{"compound": "Na2AgPaCl8", "space_group": "P2/m", "method": "r²SCAN+rVV10 shifted to the HSE06 gap", "index of refraction at 589 nm along a principal axis tilted 39° from a": 1.80, "index of refraction at 589 nm for light polarized 43° from the c-axis": 1.84, "n (E ∥ b, λ = 589 nm)": 2.00}